[r²SCAN] Ni2ZrSn (space group Fm-3m), elements: Sn and Zr: energy of the cheapest swap of Sn and Zr = 3.14 eV